Simulation summary

| Formula | Symmetry | Case | Theory | Remark | Result |
|---|---|---|---|---|---|
| hydroxylated monoclinic ZrO₂(1̄11) facet bearing 4.5 bridging OH groups per square nanometer | - | reaction O-H* + Hf(NMe2)4 → O-Hf(NMe2)3* + HNMe2 (Hf(NMe2)4 = tetrakis(dimethylamido)hafnium) at a full inhibitor layer of acetylacetone (enol) (bound by Hacac + OH* → C5H7O2* + H2O; 3.0 per nm²), 1.33 nm² cell, gas at 10 Pa | transition-state theory on rev-vdW-DF2//r2SCAN+rVV10 | not checked against measurements; a higher saddle may lie on the way; an unconfirmed saddle; with estimated vibrations | Arrhenius activation energy of the reaction from the adsorbed state (250 °C) 2.74 eV; log10 of the rate constant of the reaction from the adsorbed state in s⁻¹ (250 °C) -19.4; log10 of the reaction probability per collision (250 °C) -36.8 |
| gaseous B(NH2)2 | - | name: diamidoboron | ωB97M-V without VV10//ωB97X-D3(BJ) | not checked against measurements | mean static electronic polarizability 5.93 Å³ |
| reaction MoO(EtCp)* → MoO* + (EtCp)* on Mo(110) | - | - | rev-vdW-DF2 | the saddle has no imaginary mode on a rigid slab | Mo-C distance in the transition state (breaking bond) 2.86 Å; net Bader charge on the adsorbate in the transition state -1.82 e; zero-point correction to the forward barrier -0.05 eV |
| (0001) surface of β-Si₃N₄ with NH₂ and NH coverages of 6.0 and 6.0 nm⁻² | - | O atom (in C3H9HfO3; bonded to C and Hf; one of 3 alike) of the adsorbed product of the step N-H* + Hf(OMe)4 → N-Hf(OMe)3* + MeOH, coverage 0.67 per nm² | PBEsol ΔSCF on r2SCAN+rVV10 geometries | its lab check passed, but had no case like this; the product may have lower forms | core-level O 1s binding energy (from the vacuum level of the adsorbate-free surface, calibrated to one measured line) 534.59 eV |
| clean β-Ga₂O₃(010) surface | - | etch step HF(g) → F (on 1 Ga) + H (on 1 O) (HF splitting its H-F bond, starting over Ga and O), 1.37 nm² cell | r2SCAN+rVV10 | the surface is metastable, as it has a lower form; charges from the smooth valence density | total Bader charge of the atoms that came from the gas (with the products adsorbed) -0.06 e |
| alpha-quartz SiO2 | P3221 | Ge on Si's site next to a vacancy of O, charge +2 | DFT-r2SCAN | such values missed their lab check; an unsure alignment | initial-state O 1s binding-energy shift from the perfect crystal (one atom 5.1 Å from the defect's centre) 1.80 eV; initial-state Si 2p binding-energy shift from the perfect crystal (one atom 5.2 Å from the defect's centre, the lower in value of 2 sorts there) 1.59 eV; initial-state Si 2p binding-energy shift from the perfect crystal (mean over 2 atoms 5.2 Å from the defect's centre, the higher in value of 2 sorts there) 2.16 eV |
| the reaction Al(CH3CH(CH2)CH3)3F* + TiF3* → Al(CH3CH(CH2)CH3)2F* + Ti(CH3CH(CH2)CH3)F3* on Al-terminated γ-TiAl(110) | - | - | r2SCAN+rVV10//rev-vdW-DF2 | the same calculation in rev-vdW-DF2 missed its lab check; the energy of spin polarization is rev-vdW-DF2's; the slab's lower magnetic state isn't used | activation barrier from the separately adsorbed reactants 0.25 eV |
| monoclinic HfZrO₄ (HZO) | #7 | complex of a N substitutional on O and the O vacancy (NO–VO), polar orthorhombic phase, Hf and Zr in alternate (001) planes, charge 0, spin 1/2, on the O site with 1 Hf and 2 Zr at a mean 2.11 Å and the O site with 2 Hf and 2 Zr at a mean 2.19 Å, about C1 symmetry, nucleus: Hf with 5 O at 2.08 to 2.19 Å and 1 N at 2.13 Å, 3.93 Å from the atom with the most spin | r2SCAN on HSE06 geometries | the isotropic part lacks core polarization | isotropic ¹⁷⁷Hf hyperfine coupling a 59.8 MHz; axial ¹⁷⁷Hf hyperfine coupling b (A∥ = a + 2b) 6.43 MHz |
| amorphous In-Ga-Zn-O (In:Ga:Zn = 1:3:2) | - | Zn atom (bonded to 5 O; 3.95 Å from the defect) at an O vacancy (charge 0; the missing O was bonded to 2 In, 1 Ga and 1 Zn; nearest metals In at 1.4 Å, Ga at 1.6 Å, In at 2.5 Å, Zn at 2.6 Å and Ga at 3.7 Å) | DFT-r2SCAN | such values missed their lab check; a learned potential made the glass; the sign means little, as η is near 1 | quadrupole coupling C_Q of ⁶⁷Zn -8.0 MHz; field-gradient asymmetry η 0.99 |
| the first intermediate in the aqueous cleavage of the Si-O bond of Si(OH)2F-OH by H3PO4 | - | 3 further explicit waters, etchant at 1 mol/L, associative path; at this point: adduct | ωB97M-V/SMD//B3LYP-D4 | - | Si-O Wiberg bond order (bond to the leaving group) 0.67; intrinsic atomic orbital charge on the central Si 1.93 e; intrinsic atomic orbital charge on the leaving O -0.88 e |
| NbOI₂-structured NbOI₂ in the monolayer limit | - | at +2% strain along the metal-oxygen chain axis with the other axis held, uniform polarization reversal at fixed lattice | r2SCAN+rVV10 | not checked against measurements | switching barrier 70.57 meV per 8-atom cell |
| the reaction Al(CH3)2I* → Al(CH3)2* + I* on Cu(111) | - | - | rev-vdW-DF2 | this method missed its lab check; no saddle was found on the path; the top lies below the separated reactants or products | energy of the proposed path's top above the adsorbed reactant 0.08 eV; energy of the proposed path's top relative to the gas-phase reactant -1.57 eV |
| amorphous In-Ga-Zn-O (In:Ga:Zn = 2:1:1) | - | Ga atom (bonded to 4 O at 1.80 to 1.90 Å), defect-free, quenched sample 5 | HSE06 on r2SCAN geometries | such values missed their lab check; a learned potential made the glass | quadrupole coupling C_Q of ⁷¹Ga 26.0 MHz |
| organosilicate glass (SiCOH) with one methyl group to three Si (modelled as Si30C10O55H30) | - | reaction Si-CH3 + NH3 → Si-NH2 + CH4 of one molecule with one Si-CH3 bond, at one 1.83 Å bond picked for a low product, with the attacked Si bonded to 3 O and 1 C, and the leaving C to 3 H and 1 Si at angles of 109°, 112° and 113° to the bond, at the transition state | r2SCAN+rVV10 | the glass is a bond-switching model | imaginary wavenumber with the rest of the glass held still 1399 cm-1; distance from the attacked Si to the leaving C 2.38 Å; distance from the attacked Si to the molecule's N 1.85 Å; distance from the molecule's N to the transferred H 1.28 Å; distance from the leaving C to the transferred H 1.41 Å |
| low-density amorphous InGaZnO₄ (4.75 g/cm³) | - | In atom (bonded to 5 O; 2.60 Å from the defect) at interstitial H (charge +1; as a hydroxyl; nearest metals In at 2.6 Å, In at 2.6 Å, Zn at 3.7 Å, Zn at 3.7 Å and Zn at 3.8 Å) | LAK on r2SCAN geometries | such values missed their lab check, which had only other elements; a learned potential made the glass; the sign means little, as η is near 1 | quadrupole coupling C_Q of ¹¹⁵In -182 MHz |
| Ir(111)-(2×2) with 0.25 ML of O in fcc sites | - | surface Ir atom (bonded to 9 Ir, and to 2 C of the adsorbate; 1.1 Å below the adsorbate-free surface's top heavy atom; one of 2 alike) beside intact adsorbed aniline, coverage 0.98 per nm² | RPBE ΔSCF on r2SCAN+rVV10 geometries | its lab check passed, but had no case like this; a bond of the surface opens | core-level Ir 4f7/2 binding energy (from the Fermi level, calibrated to one measured line) 60.74 eV; core-level Ir 4f7/2 binding-energy shift (relative to the substrate's own line) -0.07 eV |
| N on O's site in amorphous In-Ga-Zn oxide (In:Ga:Zn = 3:2:1) | - | at an O site originally bonded to Zn at 2.01 Å, In at 2.04 Å, In at 2.10 Å | HSE06 (relaxed in HSE06) | a learned potential made the glass; not checked against measurements, and a related check on crystals missed; one site in one model | transition level below conduction band (+1/0) 0.61 eV; transition level below conduction band (0/-1) 1.01 eV; transition level above valence band (+1/-1) 1.48 eV; transition level above valence band (+1/0) 1.67 eV; transition level above valence band (0/-1) 1.28 eV |
| reaction SiCl2* → SiCl* + Cl* on Ni/Si-terminated NiSi(111) precovered with 3.5 Cl per nm² | - | 1.16 nm² cell | rev-vdW-DF2 | this method missed its lab check on clean surfaces' barriers; the saddle has no imaginary mode on a rigid slab; the surface itself rearranges; the layer rearranges into a higher form than its reference, and a lower one may exist; any barrier to entering the layer is left out | energy of the transition state relative to the gas-phase reactant -1.46 eV |
| Si (silicon) | - | complex of a substitutional As dopant and a substitutional Zn dopant (AsSi–ZnSi), charge +1, spin 1, about C3v symmetry, nucleus: Si with 4 Si at 2.33 to 2.36 Å, 3.86 Å from the atom with the most spin, mean of 3 alike | r2SCAN on HSE06 geometries | the ground state is unsure; probably depends on the cell's size | net spin on the atom (in its Voronoi cell) 0.011 electrons |
| Ca-doped polar orthorhombic ZrO₂ (Pca2₁) with Ca on 3.12% of cation sites and charge-compensating vacancies on 1.56% of O sites | - | (001) film at -3% biaxial strain, one quasi-random Zr31CaO63 cell, uniform polarization reversal with the polar and spacer layers swapping roles | DFT-r2SCAN | not checked against measurements | switching barrier 48.7 meV per formula unit; energy of the reversed state relative to the start, with the dopants left in place 26.1 meV per formula unit; spontaneous polarization (half the charge switched along c) 56.9 μC/cm² |
| the gas-phase dissociative ionization e⁻ + AlCl2(OMe) → AlCl(OMe) + Cl⁺ + 2 e⁻ | - | - | ωB97M-V//ωB97X-D3(BJ) | not checked against measurements | thermochemical threshold energy at 0 K 18.10 eV |
| C₂H₅* + O* → CH₃CH* + OH* on W(110) | - | - | harmonic transition-state theory on RPBE//rev-vdW-DF2 | - | log10 of the forward rate constant in s⁻¹ (200 °C, per site at unit coverages) -1.0; log10 of the forward rate constant in s⁻¹ (300 °C, per site at unit coverages) 1.5; log10 of the forward rate constant in s⁻¹ (400 °C, per site at unit coverages) 3.2; log10 of the backward rate constant in s⁻¹ (300 °C, per site at unit coverages) 8.7 |
| gas-phase electron-impact dissociative ionization CF₃CH₂I + e⁻ → F⁺ + CH₂ICF₂ + 2e⁻ | - | parent molecule: 1,1,1-trifluoro-2-iodoethane | PBE0-D3(BJ)//ωB97X-D3(BJ) | - | thermochemical threshold energy at 0 K 22.42 eV |
| Si-terminated hexagonal MoSi₂(101̄1) surface with a layer of adsorbed N atoms | - | 1.07 nm² cell | rev-vdW-DF2 | the surface itself rearranges; lies above a mixture of thinner and denser layers in rev-vdW-DF2 | work function (5.6 per nm²) 4.83 eV; mean Bader charge per adsorbate (5.6 per nm²) -2.07 e; work function (7.5 per nm²) 4.88 eV; mean Bader charge per adsorbate (7.5 per nm²) -2.07 e; work function (9.4 per nm²) 5.12 eV; mean Bader charge per adsorbate (9.4 per nm²) -2.13 e |